Calculated properties

- α-cristobalite SiO2(101) with 4.9 single silanols per nm², surface O atom (bonded to Si, and to Hf of the adsorbate; 0.4 Å below the adsorbate-free surface's top heavy atom) beside the adsorbed product of the step Hf-O-H* + TiCl4 → Hf-O-TiCl3* + HCl (earlier: HfCl4 binds at O-H and loses Cl as HCl, then H2O replaces the grafted group's Cl with OH, releasing HCl (three times)), coverage 0.61 per nm²: HSE06 ΔSCF on r²SCAN+rVV10 geometries (remark: its lab check passed, but had no case like this; the product may have lower forms) oxygen 1s ionisation energy referred to the adsorbate-free surface's vacuum level after calibration against a single measured line 537.42 eV, oxygen 1s core-electron binding energy shift (ΔCEBE) from the same level in the substrate -0.53 eV